r²SCAN predicts that an unsupported (0001) film with a thickness of 3.1 nm, made of Al3Ir (space group P6_3/mmc) (24 atomic layers, both faces Al-terminated and cut 1.32 Å above the next Al/Ir layer) (remark: magnetic here, unlike the bulk, perhaps spuriously) has a relaxed interlayer distance between layers 1 and 2 from the top of 1.195 Å, a relaxed interlayer distance between layers 2 and 3 from the top of 1.373 Å and a relaxed interlayer distance between layers 3 and 4 from the top of 1.221 Å. r²SCAN gives an unsupported (100) film with a thickness of 1.1 nm, made of CuAl2 (space group I4/mcm) (11 atomic layers, both faces Al-terminated and cut 1.09 Å above the next Al layer, with 3.5 N atoms/nm² adsorbed in an ordered layer on the top face) (remark: partly reconstructed from the ideal cut) a relaxed interlayer distance between layers 1 and 2 from the top of 1.019 Å, a relaxed interlayer distance between layers 2 and 3 from the top of 0.709 Å and a relaxed interlayer distance between layers 3 and 4 from the top of 1.205 Å.